{"compound": "wurtzite AlN", "space_group": "P63mc", "system": "Cr on Al's site, neutral, 3 unpaired electrons", "method": "r2SCAN", "distance between Cr and its nearest N neighbour [angstrom]": 1.95, "spring constant for stretching between chromium and the closest nitrogen atom [eV/Å²]": 10.2, "2nd to 3rd shortest Cr–N interatomic distance [angstrom]": 1.96, "k_stretch(Cr–N) for the 2nd–3rd closest N atoms to Cr [eV/Å²]": 8.0, "interatomic distance r(Cr–N) to the 4th closest N atom [angstrom]": 1.98, "Cr–N stretching force constant for the 4th nearest N atom [eV/Å²]": 8.5}